First-principles data

Q: What does HSE06 give for a pair made of substitutional B on the Si site and substitutional P on the Si site in beta-Si3N4 (P63/m, No. 176) (energetically preferred configuration in each charge state) (remark: the supercell may bias an open shell's anisotropy; not checked against measurements)?
A: The change in formation energy at a hydrostatic volume change of -1.5% (charge +1, Fermi level at the valence band top) is -241 meV, the change in formation energy at a hydrostatic volume change of +1.5% (charge +1, Fermi level at the valence band top) is 230 meV, the change in formation energy at -2% biaxial strain in the (001) plane (charge +1, Fermi level at the valence band top) is -381 meV, the change in formation energy at -1% strain under uniaxial stress along [100] in the most favourable orientation (charge +1, Fermi level at the valence band top) is -58 meV and the change in formation energy at +1% strain under uniaxial stress along [100] in the most favourable orientation (charge +1, Fermi level at the valence band top) is 43 meV.

Q: What does HSE06 give for the C interstitial in quartz (SiO2) (P3221, No. 154) (energetically preferred configuration in each charge state) (remark: not checked against measurements)?
A: The change in formation energy at a hydrostatic volume change of -1.5% (charge 0) is 60 meV, the change in formation energy at a hydrostatic volume change of +1.5% (charge 0) is -55 meV, the change in formation energy at -2% biaxial strain in the (001) plane (charge 0) is 158 meV, the change in formation energy at +2% biaxial strain in the (001) plane (charge 0) is -133 meV, the change in formation energy at -1% strain under uniaxial stress along [100] in the most favourable orientation (charge 0) is 17 meV and the change in formation energy at +1% strain under uniaxial stress along [100] in the most favourable orientation (charge 0) is -62 meV.

Q: What does HSE06 give for a pair made of the Ge vacancy and the H interstitial in rutile GeO2 (energetically preferred configuration in each charge state) (remark: the supercell may bias an open shell's anisotropy; not checked against measurements)?
A: The change in formation energy at a hydrostatic volume change of -1.5% (charge -2, Fermi level at the valence band top) is 138 meV, the change in formation energy at a hydrostatic volume change of +1.5% (charge -2, Fermi level at the valence band top) is -156 meV, the change in formation energy at -2% biaxial strain in the (001) plane (charge -2, Fermi level at the valence band top) is 391 meV, the change in formation energy at +2% biaxial strain in the (001) plane (charge -2, Fermi level at the valence band top) is -437 meV, the change in formation energy at -1% strain under uniaxial stress along [100] in the most favourable orientation (charge -2, Fermi level at the valence band top) is 58 meV and the change in formation energy at +1% strain under uniaxial stress along [100] in the most favourable orientation (charge -2, Fermi level at the valence band top) is -58 meV.

Q: What does GGA-PBEsol give for substitutional Ru in bcc Mo (remark: a doubtful electronic state; this method missed its lab check)?
A: The change in formation energy at a hydrostatic volume change of -1.5% is -49 meV, the change in formation energy at a hydrostatic volume change of +1.5% is 47 meV, the change in formation energy at -2% biaxial strain in the (110) plane is -76 meV, the change in formation energy at +2% biaxial strain in the (110) plane is 62 meV, the change in formation energy at -1% strain under uniaxial stress along [100] is -18 meV and the change in formation energy at +1% strain under uniaxial stress along [100] is 13 meV.

Q: What does HSE06 give for substitutional Ir on the Ga site in monoclinic InGaZnO4 (P2/m, No. 10) (ordered cations, ground-state configuration in each charge state) (remark: not checked against measurements)?
A: The change in formation energy at a hydrostatic volume change of -1.5% (charge +2, Fermi level at the valence band top) is 164 meV, the change in formation energy at a hydrostatic volume change of +1.5% (charge +2, Fermi level at the valence band top) is -156 meV, the change in formation energy at -2% biaxial strain in the (001) plane (charge +2, Fermi level at the valence band top) is -49 meV, the change in formation energy at +2% biaxial strain in the (001) plane (charge +2, Fermi level at the valence band top) is 7 meV, the change in formation energy at -1% strain under uniaxial stress along [100] (charge +2, Fermi level at the valence band top) is 15 meV and the change in formation energy at +1% strain under uniaxial stress along [100] (charge +2, Fermi level at the valence band top) is -18 meV.

Q: What does HSE06 give for substitutional W on the Si site in 3C-SiC (F-43m, No. 216) (energetically preferred configuration in each charge state) (remark: not checked against measurements)?
A: The change in formation energy at a hydrostatic volume change of -1.5% (charge +1, Fermi level at the valence band top) is 144 meV, the change in formation energy at a hydrostatic volume change of +1.5% (charge +1, Fermi level at the valence band top) is -138 meV, the change in formation energy at -2% biaxial strain in the (001) plane in the most favourable orientation (charge +1, Fermi level at the valence band top) is 243 meV, the change in formation energy at +2% biaxial strain in the (001) plane in the most favourable orientation (charge +1, Fermi level at the valence band top) is -177 meV, the change in formation energy at -1% strain under uniaxial stress along [110] in the most favourable orientation (charge +1, Fermi level at the valence band top) is 110 meV and the change in formation energy at +1% strain under uniaxial stress along [110] in the most favourable orientation (charge +1, Fermi level at the valence band top) is -44 meV.

Q: What does HSE06 give for substitutional Bi on the Hf site in tetragonal HfSiO4 (I41/amd, No. 141) (energetically preferred configuration in each charge state) (remark: not checked against measurements)?
A: The change in formation energy at a hydrostatic volume change of -1.5% (charge +1, Fermi level at the valence band top) is 33 meV, the change in formation energy at a hydrostatic volume change of +1.5% (charge +1, Fermi level at the valence band top) is -34 meV, the change in formation energy at -2% biaxial strain in the (001) plane (charge +1, Fermi level at the valence band top) is 2 meV, the change in formation energy at +2% biaxial strain in the (001) plane (charge +1, Fermi level at the valence band top) is -11 meV, the change in formation energy at -1% strain under uniaxial stress along [100] (charge +1, Fermi level at the valence band top) is 3 meV and the change in formation energy at +1% strain under uniaxial stress along [100] (charge +1, Fermi level at the valence band top) is -2 meV.

Q: What does HSE06 give for Co on C's site in C (Fd-3m) (in its lowest form at each charge) (remark: a doubtful electronic state)?
A: The change in formation energy at a hydrostatic volume change of -1.5% (charge -1, Fermi level at the valence band top) is 384 meV, the change in formation energy at a hydrostatic volume change of +1.5% (charge -1, Fermi level at the valence band top) is -376 meV, the change in formation energy at -2% biaxial strain in the (001) plane in the most favourable orientation (charge -1, Fermi level at the valence band top) is 661 meV, the change in formation energy at +2% biaxial strain in the (001) plane in the most favourable orientation (charge -1, Fermi level at the valence band top) is -1350 meV, the change in formation energy at -1% strain under uniaxial stress along [110] in the most favourable orientation (charge -1, Fermi level at the valence band top) is 97 meV and the change in formation energy at +1% strain under uniaxial stress along [110] in the most favourable orientation (charge -1, Fermi level at the valence band top) is -331 meV.

Task: estimate the HSE06 result for the N interstitial in alpha-Al2O3 (energetically preferred configuration in each charge state) (remark: the same atoms are lower as another defect; a doubtful state; not checked against measurements).
Answer: change in formation energy at a hydrostatic volume change of -1.5% (charge -3, Fermi level at the valence band top) 438 meV, change in formation energy at a hydrostatic volume change of +1.5% (charge -3, Fermi level at the valence band top) -441 meV, change in formation energy at -2% biaxial strain in the (001) plane (charge -3, Fermi level at the valence band top) 839 meV, change in formation energy at +2% biaxial strain in the (001) plane (charge -3, Fermi level at the valence band top) -1496 meV, change in formation energy at -1% strain under uniaxial stress along [100] in the most favourable orientation (charge -3, Fermi level at the valence band top) 111 meV and change in formation energy at +1% strain under uniaxial stress along [100] in the most favourable orientation (charge -3, Fermi level at the valence band top) -295 meV

Q: What does HSE06 give for an oxygen divacancy in monoclinic HfZrO4 (Pc, No. 7) (ordered alloy, lowest-energy configuration for each charge state) (remark: not checked against measurements)?
A: The change in formation energy at a hydrostatic volume change of -1.5% (charge -2, Fermi level at the valence band top) is -8 meV, the change in formation energy at a hydrostatic volume change of +1.5% (charge -2, Fermi level at the valence band top) is 11 meV, the change in formation energy at -2% biaxial strain in the (001) plane (charge -2, Fermi level at the valence band top) is -194 meV, the change in formation energy at +2% biaxial strain in the (001) plane (charge -2, Fermi level at the valence band top) is 69 meV, the change in formation energy at -1% strain under uniaxial stress along [100] (charge -2, Fermi level at the valence band top) is -105 meV and the change in formation energy at +1% strain under uniaxial stress along [100] (charge -2, Fermi level at the valence band top) is 89 meV.

Q: What does HSE06 give for substitutional Al on the Zr site in monoclinic ZrO2 (energetically preferred configuration in each charge state) (remark: not checked against measurements)?
A: The change in formation energy at a hydrostatic volume change of -1.5% (charge -1, Fermi level at the valence band top) is -83 meV, the change in formation energy at a hydrostatic volume change of +1.5% (charge -1, Fermi level at the valence band top) is 97 meV, the change in formation energy at -2% biaxial strain in the (001) plane (charge -1, Fermi level at the valence band top) is -269 meV, the change in formation energy at +2% biaxial strain in the (001) plane (charge -1, Fermi level at the valence band top) is 236 meV, the change in formation energy at -1% strain under uniaxial stress along [100] (charge -1, Fermi level at the valence band top) is 3 meV and the change in formation energy at +1% strain under uniaxial stress along [100] (charge -1, Fermi level at the valence band top) is 3 meV.

Task: estimate the HSE06 result for N on Ga's site in wurtzite GaN (P63mc) (in its lowest form at each charge) (remark: not checked against measurements).
Answer: change in formation energy at a hydrostatic volume change of -1.5% (charge 0) -122 meV, change in formation energy at a hydrostatic volume change of +1.5% (charge 0) 111 meV, change in formation energy at -2% biaxial strain in the (001) plane (charge 0) -757 meV, change in formation energy at +2% biaxial strain in the (001) plane (charge 0) 604 meV, change in formation energy at -1% strain under uniaxial stress along [100] in the most favourable orientation (charge 0) -120 meV and change in formation energy at +1% strain under uniaxial stress along [100] in the most favourable orientation (charge 0) 112 meV